First-principles data

AlBiO3 (Pca2_1, #29) | DFT (r2SCAN) | E_f: -2.25 eV per atom
Fe19O32Zn4 (Cm, #8) | r2SCAN+U | E_f: -1.66 eV per atom
DyF6K3 (P-31m, #162) | DFT (r2SCAN) | E_f: -3.52 eV per atom
SrLa2MnO6 (P63/mmc) | r2SCAN+U | E_f: -2.90 eV per atom
Ca2TaTe4 (Pbam) | DFT (r2SCAN) | E_f: -1.09 eV per atom
Co2IBr3 (P2221) | r2SCAN+U | E_f: -0.59 eV per atom
LaN4ScSr3 (P2_1/c, #14) | r2SCAN+rVV10 | E_f: -1.24 eV per atom
Al4As4CaS (Pmn2_1, #31) | DFT (r2SCAN) | E_f: -0.98 eV per atom
NaCdAs (P63mc) | DFT (r2SCAN) | E_f: -0.49 eV per atom
As3Au (I-42d, #122) | r2SCAN+rVV10 | E_f: 0.15 eV per atom
Mn3Se2S (Cc) | r2SCAN+rVV10 | E_f: -0.97 eV per atom
AlNO4 (P2/c, #13) | r2SCAN+rVV10 | E_f: -1.48 eV per atom
HfWN3 (C2/m), no spin | DFT (r2SCAN) | E_f: -1.03 eV per atom
Li5(B2H7)2(BH4)3 (Cmmm) | DFT (r2SCAN) | E_f: -0.29 eV per atom
CO4Zr (C2, #5), without spin polarization | r2SCAN+rVV10 | E_f: -2.51 eV per atom
AuGeY (P6_3mc, #186) | DFT (r2SCAN) | E_f: -0.92 eV per atom
Mo2N4Zr (Immm, #71) | DFT (r2SCAN) | E_f: -0.83 eV per atom
La2NiS6Zn (P1, #1) | r2SCAN+rVV10 | E_f: -1.49 eV per atom
ordered Hf0.25Zr0.25Ti0.5Mn2 (P3m1, #156) | DFT (r2SCAN) | E_f: -0.15 eV per atom
Ir2O7Ru (P2_1/c, #14) | r2SCAN+rVV10 | E_f: -0.94 eV per atom
Li2FeSiO4 (P21/c) | r2SCAN+U | E_f: -2.49 eV per atom
Cd3(BO3)2 (R-3c) | DFT (r2SCAN) | E_f: -1.87 eV per atom
ZrTi2Mo2N5 (C2/m) | DFT (r2SCAN) | E_f: -1.26 eV per atom
CMn3Ti3 (Fd-3m, #227) | DFT (r2SCAN) | E_f: -0.36 eV per atom